DFT results

## O3-sodium cobalt oxide
r²SCAN results
density: 5.10 g/cc
formation energy with respect to competing phases: -52 meV per atom
cohesive energy: 4.46 eV/atom

## PtAlO2 (R-3m)
r²SCAN results
bulk modulus: 239 GPa

## CoSrO2 (Pca2_1, #29)
r²SCAN results
rigidity modulus: 33 GPa
tensile modulus: 89 GPa

## NiP2O6 (nickel metaphosphate) (C2/c, #15)
r²SCAN results
formation energy: -2.1 eV/atom

## CrRuO5 (Pnma)
r²SCAN+rVV10 results
density: 4.34 g/cc
formation energy with respect to competing phases: 29 meV per atom
cohesive energy: 5.00 eV/atom
Fermi-level density of states: 0.12 per eV per atom

## Ga2MgTe4 (I-4, #82)
r²SCANh results
formation energy: -0.6 eV/atom

## Ni2TeS2 (P-6m2, #187)
r²SCAN+rVV10 results
theoretical energy gap: 0.0 eV

## Hg5Ag2Tl4Te8 (P-1, #2)
r²SCAN+rVV10 results
magnetic moment: 0.0 μB per atom

## RuTh4In2FeAs2O10 (P-4m2, #115)
r²SCANh results
formation energy: -2.8 eV/atom

## Pb7C2 (R-3m, #166)
r²SCAN results
magnetic moment: 0.0 μB per atom

## YZrIrO6 (P21/c)
HSE06 results
formation energy: -2.5 eV/atom

## sinhalite (AlMgBO4)
HSE06 results
theoretical direct gap Eg^dir: 8.44 eV

## MoZnN2 (P6_3mc, #186)
r²SCAN results
mean atomic volume: 10 Å³ per atom

## CuCaO2 (Cmcm, #63)
r²SCAN+U results
density: 4.51 g/cc
formation energy with respect to competing phases: 18 meV per atom

## RuBa3LiO6 (R-3c, #167)
r²SCAN results
bulk modulus: 94 GPa

## Pd13Te2 (P-1)
r²SCAN results
magnetic moment: 0.0 μB per atom